Computed values

Within LAK, orthorhombic Al6 Co5 Pd1 [Cmmm, No. 65] (remark: doubtful: it includes the strain energy of another functional's geometry) is found to have a formation energy of -0.46 eV/atom.

Within DFT-PBEsol, TaNbWMo [Imm2] is found to have a formation energy of -0.12 eV/atom.

Within DFT-HSE06, cubic Li1 Rh1 Si1 Zr1 [F-43m, No. 216] (remark: without LO-TO splitting) is found to have a highest zone-center phonon of 433 cm-1.

rhombohedral Cr2 N5 V1 Zr2 [R3m, No. 160] was studied in DFT-PBEsol, where its density equals 6.933 g/cm³, its mean distance to the nearest neighbour equals 2.103 Å, its lattice constant a equals 3.081 Å, its lattice constant c equals 35.61 Å and its mean distance from the Zr site to its 6 nearest neighbours equals 2.223 Å.

Within DFT-PBEsol, CaPd5AlGa [I4mm] is found to have a volume of 15.5 Å³/atom.

Within LAK, Hf2TlC MAX phase is found to have a density of states within about 0.2 eV of the Fermi level of 0.221 states/eV per atom.

LuNi4Ga2Al [R-3m] was studied in SevenNet-0 (machine-learned potential), where its formation energy equals -0.53 eV/atom.

HfTi3N2 [P4mm] (+0.75% uniaxial strain along [001]) was studied in r2SCAN+SOC, where its density of states within about 0.2 eV of the Fermi level equals 0.454 states/eV per atom, its energy relative to the unstrained cell equals 0.541 meV/atom and its uniaxial stress, positive in tension equals 1.649 GPa.

tetragonal ordered K0.6Na0.4Br [I4/mmm, No. 139] (on the lattice of K3In2Br5) was studied in HSEsol, where its calculated band gap equals 4.91 eV.

orthorhombic Al2 As2 In5 P5 [Imm2, No. 44] was studied in SevenNet-0+D3(BJ) (machine-learned potential), where its shear modulus (Hill average) equals 26.02 GPa, its Young's modulus (Hill average) equals 69.15 GPa, its Poisson's ratio (Hill average) equals 0.329, its Vickers hardness (empirical estimate) equals 3.929 GPa, its longitudinal speed of sound in a polycrystal equals 4.761 km/s and its transverse speed of sound in a polycrystal equals 2.405 km/s.

Within DFT-r2SCAN, AgSeO3 [P21/m] (remark: doubtful) is found to have an electron effective mass of 1.96 m_e.

Within DFT (LDA), monoclinic C6HBr2N3O6 [C2, No. 5] (remark: doubtful) is found to have an electron effective mass of 4.77 m_e.

Within DFT-HSE06, rhombohedral Al1 Te6 Y3 [R-3, No. 148] (at 4 GPa) is found to have a lattice constant a of 7.186 Å, a lattice constant c of 19.76 Å, a density of 5.972 g/cm³, a mean distance to the nearest neighbour of 2.834 Å, a shortest distance from Te to its first shell of neighbours of 2.762 Å and a longest distance from Te to its first shell of neighbours of 3.039 Å.

Within DFT-PBEsol, hexagonal Cr1 Pt3 [P6_3/mmc, No. 194] (spins parallel) is found to have a magnetic moment of 0.59 μB/atom. When Cr1 Pt3 (Cu3Au type, Pm-3m) is measured, the saturation moment per atom is 0.545 μB (0 K, ordered state).

KLaSn2O6 [P4/mmm] (+2.4% uniaxial strain along [100]) was studied in MACE-MPA-0 (machine-learned potential), where its energy relative to the unstrained cell equals 5.299 meV/atom and its uniaxial stress, positive in tension equals 4.976 GPa.

Y2CuGe6 [Amm2] was studied in DFT-r2SCAN, where its volume equals 19.4 Å³/atom.